Computed values

We ran MACE-MPA-0 (machine-learned potential) on Cs2Pb2O3 (R-3m) and found that its elastic constant C44 is 6.62 GPa, its Poisson's ratio (Hill average) is 0.263, its longitudinal speed of sound in a polycrystal is 2.616 km/s, its transverse speed of sound in a polycrystal is 1.484 km/s and its elastic Debye temperature is 158.7 K.
When CsNa2BiBr6 (R3) is calculated with PET-MAD-S 1.6 (machine-learned potential), the elastic constant C44 is 4.79 GPa, the Poisson's ratio (Hill average) is 0.347, the longitudinal speed of sound in a polycrystal is 2.242 km/s, the transverse speed of sound in a polycrystal is 1.084 km/s and the elastic Debye temperature is 110.5 K.
We ran PET-MAD-S 1.6 (machine-learned potential) on SrIr2As2 (I4/mmm) and found that its elastic constant C44 is 11.82 GPa and its Poisson's ratio (Hill average) is 0.340.
When K2AlF6 (P-3m1) is calculated with SevenNet-l3i5 (machine-learned potential), the elastic constant C44 is 10.56 GPa, the Poisson's ratio (Hill average) is 0.295, the longitudinal speed of sound in a polycrystal is 3.973 km/s, the transverse speed of sound in a polycrystal is 2.142 km/s and the elastic Debye temperature is 291.7 K.